## ScNiSi3 (space group Cmmm), neutral point defect Sc_{i}, periodic cell with 50 atoms
DFT-r2SCAN results
largest shift of a host atom: 0.413 Å

## Ni3Cu7 (space group C2/m), (010) surface, 7.1 Å film
MS-PBEl results
work function: 4.60 eV